First-principles data

Crystal	Space group	System	Functional	Remark	Result
tetragonal AuAlSi2As4	I-4	temperature: 600, bands: hse06, carriers: electrons, doping: 19	phonons at Γ and the response to a field (r2SCAN)	-	static dielectric constant εs (AMSET input) 15.7; effective polar phonon energy 41 meV
monoclinic Ga2AlO4	C2/m	-	r²SCAN	-	volume per atom 12.2 Å³ per atom
cubic ZrOS	-	wavelength: 155	HSE	-	refractive index n at 155 nm from the HSE06 band structure 1.93; HSE06 birefringence at 155 nm 0.000
monoclinic HfV3O8	Pc	temperature: 300	r2SCAN+U	without scattering by spins	maximum directional κL at 300 K from the r2SCAN+U phonon Boltzmann transport equation 4.33 W/(m K); directionally averaged isotopically pure lattice thermal conductivity κ_lat at 300 K from the Boltzmann transport equation with r²SCAN+U 3.50 W/(m K); κL along a at 300 K (BTE, r2SCAN+U) 2.86 W/(m K); lattice thermal conductivity along the b axis at 300 K (BTE, r2SCAN+U) 3.33 W/(m K); lattice thermal conductivity along the c axis at 300 K (BTE, r2SCAN+U) 4.33 W/(m K)